Mg$_{2}$AgInSe$_{4}$ (I$\bar{4}$2m, no. 121), at 1 GPa by r2SCAN+D4 -> mean electronic relative permittivity 5.597, long-wavelength refractive index (mean over directions) 2.366